Calculated properties

bare Ru(10-10) surface, recoil ejection of Ru from the surface, kick along the outward normal to the Ru atom, which has 10 Ru-Ru bonds to the surface and lies 0.68 Å below the highest atom, 0.92 nm² cell at 0 K | r²SCAN molecular dynamics (remark: not checked against measurements; r2SCAN probably overstates the slab's magnetism) | estimated final outward KE of ejected Ru following a recoil of 8.884 eV: 0.30 eV | estimated final outward KE of ejected Ru following a recoil of 11.75 eV: 3.28 eV